HSE run on Al3YN4 (space group Cm), Cu dopant on an Al site, alloy with ordered site occupancy, 2a crystallographic site with 4 adjacent nitrogen atoms, 1.96 Å away on average finished: shortest Cu–N bond length, q = -2 = 1.98 angstrom, Δr(Cu) from the lattice site, q = -2 = 0.53 angstrom